Calculated properties

LaZn₁₀Al₂ [No. 69]
functional: r2SCAN meta-GGA
remark: metallic, and in good metals electrons carry most of the heat
bulk over shear modulus: 1.63
longitudinal sound speed: 4.84 km/s
transverse sound speed: 2.81 km/s
mean sound speed: 3.12 km/s
Debye temperature: 368 K
minimum lattice thermal conductivity: 0.91 W/(m K)

calcium diazide (Ca(N₃)₂) [No. 70]
functional: r2SCAN meta-GGA
elastic constant (C11): 113 GPa
elastic constant (C12): 57.2 GPa
elastic constant (C13): 22.8 GPa
elastic constant (C22): 101 GPa
elastic constant (C23): 27.9 GPa
elastic constant (C33): 64.5 GPa

CaLa2H8 [Immm]
functional: HSE06 hybrid DFT
theoretical least direct gap: 2.84 eV
theoretical band gap with spin-orbit coupling: 2.02 eV

CuTi₂S₄ [No. 166]
functional: r2SCAN meta-GGA
unscreened plasma energy of free electrons: 1.36 eV
least unscreened plasma energy over polarisations: 1.22 eV
lowest plasmon: 21.42 eV
sunlight absorbed by an opaque piece: 62 %
daylight through a 10 nm film: 37 %
width of hyperbolic range: 0.00 eV

Fe4Al3Ge [P4/mmm]
functional: r2SCAN meta-GGA
electrons per atom (filled shells, Fe 3d): 7.0
band centre from the Fermi level (filled shells, Fe 3d): -2.27 eV
electrons per atom (filled shells, Al 3p): 2.4
band centre from the Fermi level (filled shells, Al 3p): -4.19 eV
electrons per atom (filled shells, Ge 4s): 1.3
band centre from the Fermi level (filled shells, Ge 4s): -10.07 eV

Fr₂LiSbCl₆ [No. 225]
functional: r2SCAN with spin–orbit coupling
valence spin splitting: 0.00 meV
valence spin splitting coefficient α: 0.00 eV Å
conduction spin splitting: 0.00 meV
conduction spin splitting coefficient α: 0.00 eV Å

NaOs(PO₄)₂ [No. 12]
functional: HSE06 hybrid DFT
theoretical band gap: 2.3 eV

Mg30NiMnO32 [P4/mmm]
functional: r2SCAN+U
volume: 9 Å³/atom

SrSnBr₄ [No. 10]
functional: r2SCAN+rVV10
electron mass within layers: 0.54 m_e
electron density of states mass: 2.0 m_e
effective density of conduction states at 300 K: 7e+19 per cm³
distance to the next conduction band: 0.85 eV
hole mass: 1.3 m_e
hole mass within layers: 1.1 m_e

Ta₂WMn [No. 225]
functional: r2SCAN meta-GGA
mean Bader basin volume (Ta): 14.8 Å³
mean Bader basin volume (W): 19.4 Å³
mean Bader basin volume (Mn): 13.5 Å³

CrPt₆Au [No. 123]
functional: r2SCAN meta-GGA
shear modulus: 65.6 GPa
Young's modulus: 180 GPa
Poisson ratio: 0.37
density: 19.3 g/cm³
hydrostatic bulk modulus: 236 GPa
universal anisotropy index: 0.23

LiEuF3 [Pm-3m]
functional: r2SCAN shifted to the HSE06 gap
refractive index at long wavelengths: 1.63
electronic permittivity: 2.67
refractive index at 589 nm: 1.66
Abbe number: 27
onset of direct absorption at 1 per μm: 3.55 eV
theoretical onset above band gap: 0.02 eV

KCuZrS₃ [No. 63]
functional: r2SCAN meta-GGA
gap slope with pressure: -7.6 meV/GPa
theoretical gap slope with log volume: 0.30 eV
theoretical least direct gap slope with log volume: 0.06 eV
hydrostatic bulk modulus: 39.3 GPa

NiRhIn2 [P4/mmm]
functional: r2SCAN meta-GGA
states at the Fermi level: 0.50 per eV per atom

Ba₃MgPt₂O₉ [No. 194]
functional: r2SCAN meta-GGA
elastic constant (C11): 198 GPa
elastic constant (C12): 73.2 GPa
elastic constant (C13): 68.6 GPa
elastic constant (C33): 209 GPa
elastic constant (C44): 32.9 GPa

TiMo₂Ga₂ [No. 127]
functional: r2SCAN meta-GGA
colour CIELAB (L*): 76
colour CIELAB (a*): 2
colour CIELAB (b*): -2
colour CIELAB (C*): 3

Ba₂Au₃GaSb₄ [No. 115]
functional: r2SCAN+rVV10
mean Bader charge (Ba): 1.35 e
mean Bader charge (Au): -0.77 e
mean Bader charge (Ga): 0.07 e
mean Bader charge (Sb): -0.11 e

ZrAu4 [I4/m]
functional: r2SCAN meta-GGA
elastic constant (C11): 183 GPa
elastic constant (C12): 139 GPa
elastic constant (C13): 146 GPa
elastic constant (C33): 185 GPa
elastic constant (C44): 53.1 GPa
elastic constant (C66): 49.6 GPa

Rb₃K₄NaBr₈ [No. 166]
functional: r2SCAN+rVV10
hole mass (in the ab plane): 3.1 m_e
hole mass (along c): 3.1 m_e

Ba2MgZn [P4/mmm]
functional: r2SCAN meta-GGA
electrons per atom (filled shells, Ba 5p): 6.0
band centre from the Fermi level (filled shells, Ba 5p): -14.17 eV
electrons per atom (filled shells, Zn 3d): 10
band centre from the Fermi level (filled shells, Zn 3d): -7.19 eV

Na2AgPaBr8 [P2/m]
functional: r2SCAN+rVV10
mean Bader charge (Na): 0.88 e
mean Bader charge (Ag): 0.51 e
mean Bader charge (Pa): 2.43 e
mean Bader charge (Br): -0.59 e

Ca₂RhBi₂ [No. 12]
functional: r2SCAN+rVV10
interband ε2 (3 eV): 9.2
interband ε2 (5 eV): 6.6

PbMnCl5 [C2/c]
functional: r2SCAN+U+rVV10 shifted to the HSE06 gap
refractive index at 589 nm (at 49° from a): 1.97
refractive index at 589 nm (along b): 2.23
refractive index at 589 nm (at 30° from c): 2.35

Ca4AgAl [P4/mmm]
functional: r2SCAN meta-GGA
reflectance (450 nm): 42 %
reflectance (550 nm): 69 %
reflectance (633 nm): 72 %
reflectance (650 nm): 73 %